Simulation summary

| Crystal | Symmetry | Case | Method | Remark | Result |
|---|---|---|---|---|---|
| Zr2VFe3 | R-3m | (10-11) surface, ending in VFe2 over Zr | r2SCAN | - | work function φ 4.59 eV |
| LaCoC<sub>2</sub> | Cc, No. 9 | Co/La site exchange, charge: 0 | r2SCAN | - | ΔE for site exchange of a nearby atom pair 7.57 eV |
| Ca<sub>4</sub>GeN<sub>4</sub> | P2<sub>1</sub>/c, No. 14 | Ni atom occupying a Ge lattice site, defect formation energy minimized over growth conditions | r²SCAN with HSE06 band edges | further charges may be stable | defect formation energy ΔH<sub>D</sub>,q (q = -2, E<sub>F</sub> = E<sub>V</sub>) 6.12 eV; defect formation energy ΔH<sub>D</sub>,q (q = -3, E<sub>F</sub> = E<sub>V</sub>) 9.41 eV |
| ScTiFe<sub>4</sub> | F-43m, No. 216 | (100) surface, terminated by half a plane of Sc, with 2 Fe beneath | r2SCAN | - | work function φ 3.60 eV |